First-principles data

Task: estimate the r²SCAN+D3(BJ) result for silane (SiH<sub>4</sub>) [C2/c] (at 6 GPa).
Answer: median energy of optical transitions 8.671 eV

Q: What does DFT (PBEsol) give for SrCuSF [P4/nmm]?
A: The median energy of optical transitions is 5.880 eV.

Q: What does r2SCAN meta-GGA give for CsCaSbCl<sub>6</sub> [P312] (+1% biaxial strain in the (0001) plane, other dimensions held)?
A: The median energy of optical transitions is 7.873 eV, the strain-induced change in total energy is 0.500 meV per atom and the mean in-plane normal stress in the tension-positive convention is 0.395 GPa.

Q: What does r2SCAN meta-GGA give for Ga<sub>2</sub>AlB<sub>2</sub>N<sub>5</sub> [Imm2] (+3.6% shear strain between [010] and [001])?
A: The median energy of optical transitions is 9.735 eV, the strain-induced change in total energy is 8.124 meV per atom and the shear stress component is 8.201 GPa.

Task: estimate the r2SCAN meta-GGA result for Cd<sub>2</sub>BiSbO<sub>6</sub> [R-3].
Answer: median energy of optical transitions 6.843 eV

Task: estimate the TASK result for SO3 [P6322].
Answer: median energy of optical transitions 6.460 eV

Q: What does r2SCAN meta-GGA give for β-SrGeP<sub>2</sub>O<sub>8</sub> (+1.2% biaxial strain in the (001) plane)?
A: The median energy of optical transitions is 12.94 eV, the strain-induced change in total energy is 2.304 meV per atom and the mean in-plane normal stress in the tension-positive convention is 2.880 GPa.

Task: estimate the r²SCAN-L result for normal spinel magnesium aluminate (-0.75% uniaxial strain along [111]).
Answer: median energy of optical transitions 13.33 eV